Calculated properties

At the r2SCAN+rVV10 level, the band of the Si-O stretch of OH bonded to Hf and Si (one mode per cell) at the reacting site after the step O-H* + HfCp(NMe2)3 → O-Hf(NMe2)3* + CpH on alpha-cristobalite SiO2 (101) surface carrying 4.9 × 10¹⁴ single silanols/cm² (1.6 nm² per periodic cell) (remark: such values missed their lab check in r2SCAN+rVV10; the product may have lower forms) shows a vibrational frequency in the harmonic approximation of 871 cm-1 and a harmonic wavenumber with deuterium substituted for hydrogen of 869 cm-1.
At the rev-vdW-DF2 level, the band of the Ga-O stretch of O bonded to Ga and Si (one mode per cell) at the reacting site before the step O-SiH2(NEt2)* + H2O → O-SiH2(OH)* + HNEt2 (earlier: SiH2(NEt2)2 binds at O-H and loses NEt2 as HNEt2) on amorphous InGaZnO4 surface carrying 6.9 × 10¹⁴ OH/cm² (1.2 nm² per periodic cell) (remark: such values missed their lab check in r2SCAN+rVV10; one small patch, and a learned potential made the glass) shows a vibrational frequency in the harmonic approximation of 567 cm-1.
According to rev-vdW-DF2, the band of the C-H stretch of CH bonded to two C and Ru (4 modes per cell) at the reacting site after the step O-H* + Ru(EtCp)(dmpd) → O-Ru(EtCp)* + Hdmpd (dmpd = 2,4-dimethylpentadienyl) on (-111) facet of monoclinic HfO2 hydroxylated to 2.3 terminal and 2.3 bridging OH sites per nm² (1.3 nm² per periodic cell) (remark: such values missed their lab check in r2SCAN+rVV10; the product may have lower forms) has an intensity-weighted average harmonic wavenumber of 3121 cm-1.
At the r2SCAN+rVV10 level, the band of the symmetric C-H stretch of CH3 bonded to Al (one mode per cell) at the reacting site after the step AlMe2(OiPr) → AlMe(OiPr)* + Me* on bare Ru(0001) (1.0 nm² cell) (remark: such values missed their lab check in r2SCAN+rVV10; the product may have lower forms) shows a vibrational frequency in the harmonic approximation of 2996 cm-1, an anharmonicity-corrected wavenumber (Morse model) of 2866 cm-1 and a harmonic wavenumber with deuterium substituted for hydrogen of 2149 cm-1.
According to PBEsol, the band of the antisymmetric C-H stretch of CH3 bonded to N (the higher in wavenumber of 2 such; 11 modes per cell) at the reacting site after the step Hf(NMe2)4 → Hf(NMe2)3* + NMe2* on clean germanium (100) surface with p(2×2) dimer buckling (1.3 nm² per periodic cell) (remark: another conformer than in r2SCAN+rVV10; the product may have lower forms) has an intensity-weighted average harmonic wavenumber of 2970 cm-1.
According to PBEsol at r2SCAN's lattice, a missing gallium atom neighboring phosphorus at the nitrogen position (v(Ga)–P(N)) in wurtzite gallium nitride (charge -3, Cs symmetry, local vibrational mode: the highest of 3, in a phonon gap) (remark: its lab check passed, but had no case like this) has a vibrational frequency in the harmonic approximation of 409 cm-1.
According to rev-vdW-DF2, the band of the antisymmetric C-H stretch of CH2 bonded to C and N (3 modes per cell) at the reacting site after the step Si-H* + Hf(NEt2)4 → Si-Hf(NEt2)3* + HNEt2 on dimerized Si(100) slab (2×1 reconstruction, one terminal H per dimer atom) (1.2 nm² per periodic cell) (remark: the product may have lower forms) has an intensity-weighted average harmonic wavenumber of 2874 cm-1.